DFT results

[DFT-HSE06] manganese gallium oxide(110) surface (C2/m, no. 12), 11.5 Å slab (remark: not the ground state): ionization energy = 5.72 eV
[DFT (LDA)] Mg2SrF6(11-20) surface (P-31m, no. 162), 5.2 Å slab: ionization energy = 8.54 eV
[DFT-PBEsol] lanthanum sesquioxide(0001) surface (R-3c, no. 167), 10.3 Å slab: ionization energy = 2.77 eV
[optB88-vdW] barium aluminum sulfide, (100)-oriented film, about 8 Å thick, orientation given in the ordered crystal's axes, with selenium in place of the outermost sulfur: ionization energy = 6.26 eV
[v2-sregTM] boron monoselenide (Fmm2, no. 42), atomically thin sheet, 3L: ionization energy = 5.46 eV
[HISS] CoMgAs(010) surface (Pnma, no. 62), 7.9 Å slab: ionization energy = 4.64 eV
[HSE12] ZrHf2S4Se2, atomically thin sheet (remark: doubtful): ionization energy = 6.76 eV
[DFT-HSE06] ordered BiOCl0.5Br0.5, atomically thin sheet, -2% in-plane biaxial strain: ionization energy = 7.82 eV
[HISS] Sn2GeSe3(11-20) surface (P3m1, no. 156), 4.1 Å slab: ionization energy = 5.37 eV
[DFT-r2SCAN] ordered In0.6Al0.4P0.8Sb0.2(11-20) surface (R3m, no. 160), 4.1 Å slab: ionization energy = 5.70 eV
[DFT-r2SCAN] AuSrSbTe3(010) surface (P21/m, no. 11), 6.6 Å slab: ionization energy = 4.61 eV
[r2SCAN+rVV10] InSb5Se4Te5 (Cm), sheet, 2 layers (remark: doubtful): ionization energy = 4.89 eV